Computed values

Q: What does RPBE give for MoGaAl (Cmcm, orthorhombic)?
A: The E_ads(O) from RPBE is -0.40 eV, the DFT-RPBE CO adsorption energy is -1.74 eV and the RPBE adsorption energy of O relative to that of CO is 1.34 eV.